chalcopyrite silver aluminum selenide, Al-site Sc (Sc_Al), 1-in-10 replacement by r2SCAN0 -> calculated widest band gap in the vicinity of the Fermi level 3.460 eV, calculated electronic gap between occupied and empty levels 3.460 eV; vs lab value: undoped AgAlSe2 (chalcopyrite, I-42d): band gap = 2.55 eV
Y6GaSn2(10-10) surface (P-62m, hexagonal), 7.1 Å slab by SevenNet-l3i5 (machine-learned potential) -> γ_surf 0.8 J m⁻²